Mg4CdZnS6 [P2/m], at 2 GPa by optB88-vdW => hole mass (harmonic mean over directions) 0.802 m_e
rhombohedral GdInS<sub>2</sub> [No. 166] by MS-B86bl => hole mass (harmonic mean over directions) 0.294 m_e, largest spin moment on one atom 6.826 μB
tetragonal Ba<sub>2</sub>AgSbO<sub>6</sub> [No. 87], uniaxial [001] strain of +1.2% by DFT-HSE06 (remark: doubtful: two programs disagree under PBEsol) => hole mass (harmonic mean over directions) 2.534 m_e
monoclinic PbCd<sub>3</sub>S<sub>4</sub> [No. 6], +0.75% isotropic strain within the (001) plane by DFT-r2SCAN => hole mass (harmonic mean over directions) 0.888 m_e, energy relative to the unstrained cell 0.550 meV/atom, mean in-plane stress, positive in tension 0.477 GPa
zeta-niobium pentoxide by DFT-r2SCAN => hole mass (harmonic mean over directions) 3.266 m_e
LuSb2O4Cl [P4/mmm] by BLYP+U => hole mass (harmonic mean over directions) 1.046 m_e
tetragonal silver thiophosphate [No. 121] by DFT-PBEsol (remark: doubtful) => hole mass (harmonic mean over directions) 0.719 m_e
rhombohedral TlGaF<sub>6</sub> [No. 148] by DFT-PBEsol (remark: doubtful) => hole mass (harmonic mean over directions) 2.840 m_e